First-principles data

With ωB97M-V//ωB97X-D3(BJ), we obtain for the gas-phase proton-transfer reaction SiH<sub>2</sub>I<sub>2</sub> + PH<sub>3</sub> → PH<sub>2</sub>SiHI<sub>2</sub> + H<sub>2</sub> (remark: this method missed its lab check on activation energies) an enthalpy barrier at 298 K with respect to the free reactants on the singlet potential energy surface of 229.6 kJ/mol.

Calculations on the gas-phase ligand substitution of IrCl3 with SiH3N(CH3)2, giving Ir(N(CH3)2)Cl2 and releasing SiH3Cl with r2SCAN-D4//ωB97X-D3(BJ) (remark: not checked against measurements; strong spin-orbit coupling is left out) yield an enthalpy barrier at 298 K with respect to the free reactants on the singlet potential energy surface of -43.6 kJ/mol.